According to harmonic transition-state theory on RPBE//rev-vdW-DF2, the reaction Zr(N(CH3)2)4* + H* → Zr(N(CH3)2)3* + HN(CH3)2* on Al-terminated D023-ZrAl3(110) has a log10 k_fwd (s⁻¹ per site, unit coverages) at 200 °C of 0.0, a log10 k_fwd (s⁻¹ per site, unit coverages) at 300 °C of 2.4, a log10 k_fwd (s⁻¹ per site, unit coverages) at 400 °C of 4.0 and a base-10 logarithm of the per-site reverse rate constant in s⁻¹ at 300 °C and unit coverages of -5.2. According to harmonic transition-state theory on r2SCAN+rVV10//rev-vdW-DF2, the dissociation of adsorbed cyclopentadienylaluminium dichloride into adsorbed AlCl2 and adsorbed cyclopentadienyl on the (110) surface of Al/Ru-terminated RuAl (remark: the same calculation in rev-vdW-DF2 missed its lab check on barriers; an adsorbate's ring lies on the surface, and has nearly left its metal; the slab's lower magnetic state isn't used) has a lg(k_fwd/s⁻¹) at 200 °C of 8.4, a lg(k_fwd/s⁻¹) at 300 °C of 9.3 and a lg(k_fwd/s⁻¹) at 400 °C of 10.0. According to harmonic transition-state theory on optB88-vdW//rev-vdW-DF2, the reaction Ru(chd)(CO)3* → Ru(chd)(CO)2* + CO* on Ru(10-15) (chd: 1,3-cyclohexadiene) (remark: the same calculation in rev-vdW-DF2 missed its lab check on barriers; the barrier may be far too high, as the path may not begin at the reactant's lowest pose; it probably has a faster way to split) has a lg(k_fwd/s⁻¹) at 200 °C of 5.6, a lg(k_fwd/s⁻¹) at 300 °C of 6.7 and a lg(k_fwd/s⁻¹) at 400 °C of 7.4. At the harmonic transition-state theory on optB88-vdW//rev-vdW-DF2 level, Si2H6* scission to SiH3SiH2* + H* on Si-terminated PtSi (011) (axis convention b < a < c) precovered by 5.1 F nm⁻² (slab cell with a surface area of 1.58 nm²) (remark: the same calculation in rev-vdW-DF2 missed its lab check on clean surfaces' barriers; it may split as it lands) shows a lg(k_fwd/s⁻¹) at 200 °C of 7.9, a lg(k_fwd/s⁻¹) at 300 °C of 8.7 and a lg(k_fwd/s⁻¹) at 400 °C of 9.2.